With r2SCAN meta-GGA, we obtain for otavite (CdCO3) (R-3c) an ε_s of 10. Calculations on NaNiGe (P4/nmm) with r2SCAN meta-GGA yield a volume of 18 Å³/atom.